* an extra Mo atom in amorphous ZrSiO4, charge +2, mean over cells' lowest sites: r2SCAN (remark: a learned potential made the glass) Bader charge on the Mo atom 1.56 e, total spin moment of the cell 3 μ_B
* amorphous oxide of In and Zn in the atomic ratio 1:3, Zn atom (neighbours O at 1.97, 2.00 and 2.09 Å; H at 1.67 Å; nearest metal Zn at 2.88 Å; 1.67 Å from the defect) at an O vacancy with one H 2.2 Å away (charge -1; as H on metal; the missing O was bonded to 1 In and 3 Zn; the metals nearest to the vacant site are Zn at 1.6 Å, In at 1.9 Å, Zn at 2.1 Å, Zn at 2.2 Å and Zn at 3.2 Å): HSE06 ΔSCF on r2SCAN geometries (remark: not checked against measurements; a learned potential made the glass; the structure isn't a minimum in HSE06; it may ionize in a larger cell; metals trap two of the electrons, and in HSE06 such forms are almost never as stable as charge +1; without the cell's charged background, about 0.2 eV higher per unit of positive charge) Zn 2p core-level shift (CLS) from the mean Zn binding energy in the pristine film 0.17 eV
* the reaction MoCp(CO)2(NO)* → MoCp(CO)2* + NO* on Mo(110) precovered with 6.8 O per nm², 1.75 nm² cell: harmonic transition-state theory on optB88-vdW//rev-vdW-DF2 (remark: the same calculation in rev-vdW-DF2 missed its lab check on clean surfaces' barriers; an adsorbed state may be short-lived; only an estimate, as no saddle converged; may be too fast, as any rise to the separated fragments isn't counted) log₁₀ of the forward rate constant k<sub>f</sub> (s⁻¹) at 200 °C 2.2, log₁₀ of the forward rate constant k<sub>f</sub> (s⁻¹) at 300 °C 4.1, log₁₀ of the forward rate constant k<sub>f</sub> (s⁻¹) at 400 °C 5.5
* Si(001)-(2×1):H surface (termination intact outside the sites involved), band of the symmetric Ge-H stretch of GeH2 bonded to two Ge (one mode per cell) at the reacting site after the step Ge2H6(g) → Ge2H5* + H* (at the two atoms of one dimer (bare Ge and bare Ge)), 2.4 nm² cell: r2SCAN+rVV10 (remark: not checked against measurements; the product may have lower forms) IR intensity per cell with the field normal to the surface 21 km/mol
* amorphous oxide of Ga and Zn in the atomic ratio 1:1, Zn atom (bonded to 4 O at 1.89 to 2.06 Å), defect-free, quenched sample 8: r2SCAN (remark: such values missed their lab check; a learned potential made the glass) ⁶⁷Zn quadrupole coupling C_Q (eQV_zz/h) 15.6 MHz, asymmetry η<sub>Q</sub> of the quadrupole coupling tensor 0.28
* h-BN in P63/mmc, Si on B's site next to a vacancy of B, at the measured lattice, charge -3, spin 1/2, about C1 symmetry, nucleus: B with 4 N at 1.54 to 1.57 Å, 2.94 Å from the atom with the most spin: HSE06 ¹¹B quadrupolar coupling constant C<sub>Q</sub> 0.29 MHz, asymmetry of the EFG tensor 0.52, spin-up minus spin-down electron count in the atom's Voronoi cell 0.024 electrons, integrated s spin density inside the atomic PAW sphere 0.005 electrons, net p-electron spin within the atom's projector augmented-wave sphere 0.017 electrons
* elementary step O<sub>3</sub>* → O<sub>2</sub>* + O* on CO-covered Rh(111) with 9.9 preadsorbed CO per nm², 1.01 nm² cell: optB88-vdW//rev-vdW-DF2 (remark: not checked against measurements; it may split as it lands) ΔE<sub>r</sub> (each adsorbed species calculated separately) -1.95 eV
* amorphous oxide of In and Ga in the atomic ratio 3:1, In atom (bonded to 5 O; to 6 O without the defect; 3.49 Å from the defect) at an O vacancy (charge +2; the missing O was bonded to 2 In and 2 Ga; nearest metals Ga at 2.3 Å, In at 2.3 Å, Ga at 2.4 Å, In at 2.6 Å and Ga at 3.4 Å): r2SCAN (remark: such values missed their lab check, which had only other elements; a learned potential made the glass; includes a lasting rearrangement of the glass) C_Q (e²qQ/h) of ¹¹⁵In 211 MHz, asymmetry η<sub>Q</sub> of the quadrupole coupling tensor 0.29
* Co on the Al site at the CSL interface between Al-terminated θ-CuAl<sub>2</sub>(001) and O-terminated α-quartz SiO<sub>2</sub>(0001), substituting on the most open Al site, one solute atom per 1.08 nm², matched at 3:5 surface cells, rotated by 15°, SiO2 strained by 3.5% and -0.4%: r2SCAN (remark: not checked against measurements; an idealized interface, with no sites tried inside the SiO2; the partner has distorted; may depend strongly on the coverage) segregation energy relative to a substitutional site in bulk CuAl<sub>2</sub> (negative = favorable segregation) 0.14 eV
* gas-phase ligand-exchange reaction (C5H5)Mo(CO)2(C3H5) + AlH(CH<sub>3</sub>)<sub>2</sub> → (C5H5)Mo(CO)2H + Al(CH<sub>2</sub>CHCH<sub>2</sub>)(CH<sub>3</sub>)<sub>2</sub>: PBE0-D3(BJ)//ωB97X-D3(BJ) (remark: not checked against measurements) enthalpy of the singlet transition state for step 2 of 2 relative to the separated reactants at 298 K 64.7 kJ/mol
* the gas-phase ligand exchange Co(CH2CHCH2)(CO)3 + BCl3 → CoCl(CO)3 + BCl2CH2CHCH2: ωB97X-D3(BJ) reacting Co-C bond length in reactant 1 1.99 Å, Co–C Mayer bond order in the first reactant (reacting bond) 1.93, first reactant's Hirshfeld charge on cobalt -0.02 e, d(B–Cl) of the reacting bond in the second reactant 1.74 Å, BO_Mayer(B–Cl) of the reacting bond in reactant 2 1.33, boron partial charge in reactant 2 (Hirshfeld scheme) 0.16 e
* adsorbate-free Pd(111), O atom (in C5MoO5; bonded to C and Mo) of reacted Mo(CO)6 (split into C5MoO5 (on Pd) and CO (on Pd)), coverage 0.95 per nm²: RPBE ΔSCF on r2SCAN+rVV10 geometries (remark: not checked against measurements; other products may be lower) O 1s XPS chemical shift (work function of the adsorbate-free surface added) from O bound to C in gas-phase molybdenum hexacarbonyl -3.39 eV
* cubic Y2O3 in Ia-3, Ge on Y's site next to Si on Y's site, in its lowest form at each charge: HSE06 (remark: not checked against measurements) lowest principal value of the force dipole tensor at defect charge q = -2, Fermi level at the top of the valence band (positive when it dilates the crystal) -1.9 eV, middle eigenvalue of the elastic dipole tensor, charge state -2, E<sub>F</sub> at the valence band maximum (positive for lattice expansion) 1.6 eV, highest elastic dipole principal value for the defect with charge -2, Fermi level at the top of the valence band (expansion positive) 14.9 eV
* a-Ga<sub>2</sub>O<sub>3</sub>, Ga atom (with a share of the trapped electrons; neighbours O at 1.90, 1.90 and 1.91 Å; nearest metal Ga at 2.41 Å; 1.65 Å from the defect) at an O vacancy holding one H (charge -1; as H on metal; the missing O was bonded to 3 Ga; nearest metals Ga at 1.7 Å, Ga at 1.7 Å, Ga at 2.0 Å, Ga at 3.3 Å and Ga at 3.3 Å): r2SCAN (remark: not checked against measurements; a learned potential made the glass; metals trap two of the electrons; without the cell's charged background, about 0.2 eV higher per unit of positive charge; with the core hole its sign may differ) Ga 1s binding energy shift without final-state effects, relative to the Ga average in the defect-free film -0.61 eV, Ga 1s binding energy shift in the initial-state approximation, relative to the same atom without the defect -0.72 eV
* Ru_i in amorphous MgAl<sub>2</sub>O<sub>4</sub>, charge +2, mean over cells' lowest sites: r2SCAN (remark: this method missed its lab check; a learned potential made the glass) nearest-neighbor distance of Ru 2.04 Å
* elementary step CHNH<sub>2</sub>* → CNH<sub>2</sub>* + H* on the Al/Cu-terminated η2-CuAl(001) surface, with cell axes ordered b < c < a: harmonic transition-state theory on r2SCAN+rVV10//rev-vdW-DF2 (remark: the same calculation in rev-vdW-DF2 missed its lab check on barriers) log₁₀ of the forward rate constant k<sub>f</sub> (s⁻¹) at 200 °C -1.9, log₁₀ of the forward rate constant k<sub>f</sub> (s⁻¹) at 300 °C 0.9, log₁₀ of the forward rate constant k<sub>f</sub> (s⁻¹) at 400 °C 2.9, log10 of the reverse rate constant in s⁻¹ at 300 °C, per site at unit coverages 8.1
* amorphous In-Ga oxide (In:Ga = 2:1), O atom (bonded to 4 In; to 4 In and 1 Ga without the defect; 3.95 Å from the defect) at interstitial H (charge -1; as a hydroxyl; nearest metals In at 2.4 Å, In at 2.5 Å, In at 2.5 Å, In at 2.6 Å and Ga at 3.0 Å): r2SCAN (remark: not checked against measurements; a learned potential made the glass; metals trap two of the electrons, and in HSE06 such forms are almost never as stable as charge +1; includes a lasting rearrangement of the glass; without the cell's charged background, about 0.2 eV higher per unit of positive charge; with the core hole its sign may differ) O 1s binding energy shift without final-state effects, relative to the O average in the defect-free film -0.37 eV, O 1s binding energy shift in the initial-state approximation, relative to the same atom without the defect 0.06 eV
* polar orthorhombic (Pca21) HfO<sub>2</sub> with Sc on 6.25% of the cation sites and compensating vacancies on 1.56% of the O sites, (111) film at +2% biaxial strain, one quasi-random Hf30Sc2O63 cell, uniform polarization reversal with the polar and spacer layers swapping roles: r2SCAN+rVV10 (remark: this method missed its lab check; another path to the same state is lower; real films switch at far lower fields) intrinsic coercive field from the maximum slope of the switching path, forward 15.4 MV/cm, homogeneous-switching coercive field from the path's steepest slope, backward 15.2 MV/cm
* Si<sub>2</sub>H<sub>6</sub> adsorbed at aminated monoclinic HfO<sub>2</sub>(001) (bridging NH<sub>2</sub>: 3.8 nm⁻², bridging OH: 3.8 nm⁻²), coverage 0.95 per nm², intact: ωB97M-V//r2SCAN+rVV10 (remark: not checked against measurements; the surface is metastable, as it has a lower form) adsorption energy, defined as E(adsorbate/surface) − E(surface) − E(free adsorbate) -0.58 eV
* gas-phase reaction HfCp2Cl2 + cyclo[NHSiH2NHSiH2] → Hf(NHSiH2NHSiH2(cyclo[CHCHCHCHCH]))CpCl2, second reactant: a molecular model of a silazane ring of two Si; surface modeled: silicon nitride: transition-state theory with Eckart tunneling on ωB97M-V//ωB97X-D3(BJ) (remark: not checked against measurements; another of the model's groups binds in the highest saddle, which may lie too low; a structure keeps a stray imaginary mode; part of the path wasn't followed, so the barrier may be higher) log10(k<sub>∞</sub>/cm³ molecule⁻¹ s⁻¹) at 100 °C -27.9, log10(k<sub>∞</sub>/cm³ molecule⁻¹ s⁻¹) at 200 °C -25.5, log10(k<sub>∞</sub>/cm³ molecule⁻¹ s⁻¹) at 300 °C -23.9, log10(k<sub>∞</sub>/cm³ molecule⁻¹ s⁻¹) at 400 °C -22.7
* gaseous CF3CH2CF3, name: 1,1,1,3,3,3-hexafluoropropane: binary-encounter-Bethe (BEB) theory on G0W0 levels//ωB97X-D3(BJ) (remark: not checked against measurements) total electron ionization cross section at 200 eV 11.0 Å², total electron ionization cross section at 500 eV 7.32 Å², total electron ionization cross section at 1000 eV 4.67 Å²
* NiAl in Pm-3m, random substitution of nickel by rhodium, 11.8 per 100 lattice sites, or 24% of the Ni sites, atoms at rest, averaged over directions: PBEsol + Kubo-Greenwood electrical resistivity in the T → 0 limit 21.7 micro-ohm cm, ρ<sub>res</sub>/c (c = defect concentration) 1.8 μΩ cm per % of sites
* amorphous In-Ga-Zn-O (In:Ga:Zn = 5:1:3), In atom (bonded to 6 O; to 5 O without the defect; 3.60 Å from the defect) at interstitial H (charge -1; as H on metal; nearest metals Zn at 1.7 Å, Zn at 1.9 Å, In at 2.3 Å, Ga at 2.4 Å and Zn at 3.1 Å): r2SCAN (remark: not checked against measurements; a learned potential made the glass; usually not the lowest form at this charge; without the cell's charged background, about 0.2 eV higher per unit of positive charge; with the core hole its sign may differ) In 1s binding energy shift without final-state effects, relative to the In average in the defect-free film -0.14 eV, In 1s binding energy shift in the initial-state approximation, relative to the same atom without the defect -0.53 eV
* aqueous cleavage of the Si-Si bond of SiF3-SiH2BH3⁻ (a cluster model of boron-doped silicon) by F⁻, 3 further explicit waters, etchant at 1 mol/L, an alternative to the lowest path found, associative path: DLPNO-CCSD(T)/CBS//B3LYP-D4 plus ωB97M-V/SMD solvation (remark: this method missed its lab check; rough, as a constrained structure stands in for a saddle; continuum solvation is poor at so high a charge) Gibbs free energy of activation ΔG‡ at 25 °C for the greatest climb from the reactants or any previously reached minimum 152.7 kJ/mol
* Ta<sub>4</sub>N<sub>5</sub> in I4/m, lanthanum interstitial: PBEsol on r2SCAN geometries (remark: not checked against measurements; it pushes an atom of Ta off its site) solution energy of La relative to bulk La 2.52 eV
* diffusion of subsurface H toward the Si-terminated ZrSi<sub>2</sub>(021) surface, axes c < a < b, 1.6 H atoms/nm², from its most stable site up to 2.58 Å deep to that on the surface: r2SCAN+rVV10 on rescaled rev-vdW-DF2 geometries (remark: not checked against measurements) effective barrier for the overall process, ZPE not included 0.02 eV
* zincite (ZnO), indium dopant on a zinc site next to a silver dopant on a zinc site, charge +1, spin 1/2, about C1 symmetry, nucleus: Zn with 4 O at 1.96 to 1.99 Å, 3.06 Å from the atom with the most spin: HSE06 (remark: the isotropic part lacks core polarization) smallest-magnitude principal value of the ⁶⁷Zn hyperfine tensor -4.32 MHz, zinc-67 hyperfine interaction along the principal axis of intermediate coupling strength -6.33 MHz, largest-magnitude principal value of the ⁶⁷Zn hyperfine tensor -6.80 MHz
* rhombohedral LaAlO3 in R-3c, Ca on La's site next to Hf on Al's site, in its lowest form at each charge: DD-r2SCAN (remark: rough, as the host's stress is far from linear; the supercell may bias an open shell's anisotropy; not checked against measurements) strain derivative of the defect formation energy, dE_f/dε, for biaxial tension in the (001) plane, q = +1, E<sub>F</sub> at the VBM -310 meV/%, strain derivative of the defect formation energy for uniaxial stress along [100] (tensile strain positive), charge state +1, E<sub>F</sub> at the VBM, minimum over defect orientations -101 meV/%, strain coefficient of the formation energy (tension positive) for uniaxial loading along [100] with free lateral relaxation, most positive over orientations, charge +1, Fermi level at E<sub>V</sub> -49 meV/%
* BCl<sub>3</sub> on an a-Ta<sub>2</sub>O<sub>5</sub> surface with an OH density of 4.7 nm⁻², coverage 0.79 per nm², intact: r2SCAN+rVV10 (remark: one small patch, and a learned potential made the glass; the surface is metastable, as it has a lower form) shortest bond from adsorbate B to surface O 1.47 Å, O-H(surf)···Cl hydrogen bond length (shortest, H···Cl) 2.10 Å, largest B-Cl bond length change upon adsorption 0.183 Å
* SiHI<sub>2</sub> adsorbed on the Si-terminated (112) surface of tetragonal WSi<sub>2</sub> precovered with Si at 14.5 nm⁻², 1.24 nm² cell: rev-vdW-DF2 (remark: an adsorbed state may be short-lived; the search may have missed a lower arrangement of the layer) shortest adsorbate-surface Si-Si bond length 2.34 Å, r<sub>max</sub>(I–Si), adsorbate-internal bonds 2.50 Å, r(Si–H) within the adsorbate 1.49 Å
* SiO<sub>2</sub> (amorphous, 4.1 surface OH per nm²), Ge atom (in F2Ge; bonded to 2 F, and to 2 O of the surface) of the adsorbed product of the step O-H* + O-GeF3* → (O)2GeF2* + HF (earlier: GeF4 binds at O-H and loses F as HF), coverage 0.69 per nm²: HSE06 ΔSCF on r2SCAN+rVV10 geometries (remark: not checked against measurements; one small patch, and a learned potential made the glass; the surface is metastable, as it has a lower form; a 3p hole stands in for the 3d one; the product may have lower forms) Ge 3d5/2 binding energy shift relative to Ge bonded to 4 F in gas-phase GeF<sub>4</sub> -1.65 eV
* Au4 cluster adsorbed on clean RuAl(110), unreacted with the surface: PBEsol (remark: the same calculation in r2SCAN+rVV10 missed its lab check; a larger cell may hold a lower, longer shape) energy of the non-flat (heaped or upright) geometry referenced to the flat-lying geometry 0.75 eV